First-principles data

| crystal | case | theory | dipole moment at a separation of 2 Å [D] | dipole moment at a separation of 2.2 Å [D] |
|---|---|---|---|---|
| pair of neutral Mn and Cu atoms in vacuum | lowest state found, a positive value means Cu is the positive end of the dipole | scalar-relativistic r2SCAN | -0.99 | -1.27 |